When an O atom occupying a C lattice site (O_C) in beta-carborundum (defect charge of +2) is calculated with DFT (PBEsol), the distance between O and its 4 nearest Si neighbours is 2.00 Å and the harmonic oxygen–silicon stretch constant for the 4 closest silicon atoms is -1.6 eV/Å². When an O atom occupying a N lattice site (O_N) in beta-trisilicon tetranitride (N site at Wyckoff position 2c (3-fold axis), q = +1) is calculated with DFT (r2SCAN), the distance between O and its 3 nearest Si neighbours is 1.80 Å and the harmonic oxygen–silicon stretch constant for the 3 closest silicon atoms is 5.0 eV/Å².